Computed values

crystal, symmetry, method, density of states within about 0.4 eV of the Fermi level [states/eV per atom]
Al3NiCo2, P4/mmm, r2SCAN meta-GGA, 0.512